Ba$_{6}$Mn$_{5}$O$_{16}$ in Cmce, #64, (010) facet, top layer BaO (out of BaMnO), then MnO, 2 O, BaO, Mn (out of BaMnO) and BaO, from the bulk band edges
functional: HSE06 hybrid DFT
E$_{vac}$ − E$_{CBM}$: 1.0 eV

AlMnSm₃S₇ in P6₃, (101̄0) surface plane, half a plane of Mn termination above 2 S, from the bulk band edges
functional: HSE06 hybrid DFT
remark: 4f levels left out
E$_{vac}$ − E$_{CBM}$: 2.6 eV